Calculated properties

CCSD(T)//ωB97X-D3(BJ) gives the gas-phase ligand exchange SiH2F2 + SiH4 → SiH3F + SiH3F (remark: not checked against measurements) a reaction enthalpy at 298 K of 27.9 kJ/mol.
HISS gives a v_Hf center in HfZrO4 [Pc, No. 7] (net magnetization 0 μB (q = 0), 1 μB (q = -1)) (remark: the same atoms are lower as another defect; a lower electronic state was found; the carrier changes its orbital on the way; one vibration describes it poorly; such barriers missed their lab check, and real ones can be far lower) a Marcus capture barrier (electron capture at charge 0) of 0.03 eV.